DFT results

We ran r2SCAN with spin–orbit coupling on CaPd2Ge2 (I4/mmm) (r2SCAN structure) and found that its mean Fermi velocity is 6.74 ×10⁵ m/s. When W2NiP3 (C2/m) (r2SCAN structure, axes b < c < a) is calculated with r²SCAN, the mean Fermi velocity is 3.64 ×10⁵ m/s. We ran HSE on Bi<sub>2</sub>CuZr<sub>6</sub> (P-62m) (crystal structure from r2SCAN) and found that its mean Fermi velocity is 3.69 ×10⁵ m/s. We ran r²SCAN on Ni<sub>4</sub>ZrP<sub>2</sub> (P4<sub>2</sub>/mnm) (crystal structure from r2SCAN) and found that its mean Fermi velocity is 2.70 ×10⁵ m/s. When Pt<sub>3</sub>Lu<sub>5</sub> (P6<sub>3</sub>/mcm) (crystal structure from r2SCAN) is calculated with LAK, the mean Fermi velocity is 3.21 ×10⁵ m/s. We ran r2SCAN with spin–orbit coupling on Al<sub>4</sub>Ba<sub>7</sub>Ge<sub>9</sub> (Fmm2) (r2SCAN-relaxed structure, c < a < b) and found that its mean Fermi velocity is 3.08 ×10⁵ m/s. We ran r2SCAN with spin–orbit coupling on NaCl-type BiLu (crystal structure from r2SCAN) (remark: without dispersion, so weakly bound layers or chains may lie too far apart) and found that its mean Fermi velocity is 7.57 ×10⁵ m/s. We ran GGA-PBEsol on FeSi-type ReSi (crystal structure from r2SCAN) and found that its mean Fermi velocity is 3.41 ×10⁵ m/s. When BaPtSi (P213) (r2SCAN structure) is calculated with r²SCAN, the mean Fermi velocity is 5.31 ×10⁵ m/s. We ran LAK on Ni<sub>2</sub>LiSi (Fm-3m) (crystal structure from r2SCAN) and found that its mean Fermi velocity is 5.94 ×10⁵ m/s. We ran r2SCAN with spin–orbit coupling on Ir<sub>2</sub>BaB<sub>2</sub> (I4/mmm) (crystal structure from r2SCAN) and found that its mean Fermi velocity is 5.73 ×10⁵ m/s. When CuLa<sub>2</sub>Ge<sub>6</sub> (Amm2) (r2SCAN-optimized geometry with lattice parameters b < a < c) is calculated with GGA-PBEsol, the mean Fermi velocity is 6.56 ×10⁵ m/s. We ran r2SCAN with spin–orbit coupling on Ni2In-type AlZr<sub>2</sub> (crystal structure from r2SCAN) and found that its mean Fermi velocity is 3.89 ×10⁵ m/s. We ran HSE on Pb<sub>2</sub>Rh (I4/mcm) (crystal structure from r2SCAN) and found that its mean Fermi velocity is 7.69 ×10⁵ m/s. When PbCa (P4/mmm) (crystal structure from r2SCAN) is calculated with r²SCAN (remark: the lattice has imaginary phonons at 295 K in one or more functionals), the mean Fermi velocity is 12.3 ×10⁵ m/s. We ran r²SCAN on Sr<sub>2</sub>LiGe<sub>3</sub> (Pnnm) (r2SCAN-relaxed structure, c < a < b) and found that its mean Fermi velocity is 5.58 ×10⁵ m/s. We ran HSE on LuNi4B (P6/mmm) (r2SCAN structure) and found that its mean Fermi velocity is 6.20 ×10⁵ m/s. When NiCaH<sub>3</sub> (Pm-3m) (crystal structure from r2SCAN) is calculated with LAK, the mean Fermi velocity is 7.20 ×10⁵ m/s. We ran LAK on Heusler Zn<sub>2</sub>AuAg (crystal structure from r2SCAN) and found that its mean Fermi velocity is 15.1 ×10⁵ m/s. We ran LAK on PbHgCa (P6<sub>3</sub>/mmc) (crystal structure from r2SCAN) and found that its mean Fermi velocity is 7.94 ×10⁵ m/s. We ran LAK on CoZrP (Pnma) (r2SCAN-optimized geometry with lattice parameters b < a < c) and found that its mean Fermi velocity is 2.45 ×10⁵ m/s. We ran r2SCAN with spin–orbit coupling on LaZn2Al2 (I4/mmm) (r2SCAN structure) and found that its mean Fermi velocity is 8.13 ×10⁵ m/s. When Ga<sub>2</sub>Nb<sub>3</sub> (P4/mbm) (crystal structure from r2SCAN) is calculated with HSE, the mean Fermi velocity is 5.90 ×10⁵ m/s. We ran HSE on NiNbB (Cmcm) (r2SCAN-relaxed structure, c < a < b) and found that its mean Fermi velocity is 4.47 ×10⁵ m/s.